Compound & Symmetry & Method & ε$_{2}$^inter(3 eV) & ε$_{2}$^inter(5 eV) \\
\hline
Ti$_{4}$Nb$_{3}$Al & P4/mmm, tetragonal & r2SCAN & 16 & 11 \\
YSc$_{4}$Ag$_{5}$ & P4/mmm, tetragonal & r2SCAN & 7.5 & 5.8 \\